Computed values

DFT-HSE06 run on PtZrGe₂ [#129] finished: density of states within about 0.2 eV of the Fermi level = 0.409 states/eV per atom